Simulation summary

crystal	system	method	force pulling the fragment of 1 Ru and 1 Cl back (at 15.41 fs) [eV/Å]	force pulling the fragment of 1 Ru and 1 Cl back (at 31.72 fs) [eV/Å]	force pulling the fragment of 1 Ru and 1 Cl back (at 49.36 fs) [eV/Å]	force pulling the fragment of 1 Ru and 1 Cl back (at 69.58 fs) [eV/Å]	force pulling the fragment of 1 Ru and 1 Cl back (at 91.24 fs) [eV/Å]	force pulling the fragment of 1 Ru and 1 Cl back (at 118.25 fs) [eV/Å]
initially bare Ru(0001), then modified (added Cl: 5.3 per nm²)	recoil ejection of RuCl from the surface, kick along the outward normal to the group fragment of 1 Ru and 1 Cl as a whole with ligands that it shared with its neighbours, which has 9 Ru-Ru and 2 Cl-Ru bonds to the surface and whose Ru lies 1.96 Å below the highest atom, 0.76 nm² cell at 0 K, one trajectory after a recoil of 9.321 eV	r2SCAN molecular dynamics	3.38	2.70	2.64	2.45	2.18	1.78